VAu2 in Immm, orthorhombic was studied in GGA-PBEsol, where its magnetization M equals 0.55 μ_B/atom. LaGdTa2O8 in P-1, triclinic (2 + 2 superlattice) was studied in GGA-PBEsol, where its average bond length from La to its 8 closest atoms equals 2.469 angstrom.